Simulation summary

the aqueous conversion of [Fe(CN)(H2O)5]²⁺ (octahedral, sextet, ligand bound by 1 C) to [Fe(HCN)(OH)(H2O)4]²⁺ (octahedral, sextet, ligand bound by 1 N, protonated at C), balanced by liquid water; ligand, in any protonation state: cyanide
functional: LC-ωPBE-D3(BJ)/SMD//B3LYP-D4 with no outer waters
remark: not checked against measurements
standard Gibbs energy change at 25 °C: -19.0 kJ/mol